According to r²SCAN, the Al-Al pair (Al on Cu's site) in Cu in Fm-3m (108-site supercell) has an Al–Al interatomic distance (most energetically favourable geometry identified) of 3.58 angstrom.
At the r²SCAN level, the Al-Al pair (Al on Rh's site) in Rh in Fm-3m (108-site supercell) shows an Al–Al interatomic distance (most energetically favourable geometry identified) of 4.66 angstrom.
According to ωB97X-D3(BJ), gaseous [(AlF3)2]⁺ (doublet, cation of: aluminium trifluoride dimer) has a r(Al-Al) of 2.618 angstrom and a shortest Al–F distance of 1.603 angstrom.
According to ωB97X-D3(BJ), gaseous [AlI3]2 (name: aluminium triiodide dimer) has a r(Al-Al) of 3.383 angstrom and a shortest Al–I distance of 2.438 angstrom.
According to ωB97X-D3(BJ), gaseous Al2Cl6⁻ (doublet, rearranged, anion of: aluminium trichloride dimer) has a r(Al-Al) of 2.760 angstrom and a shortest Al–Cl distance of 2.125 angstrom.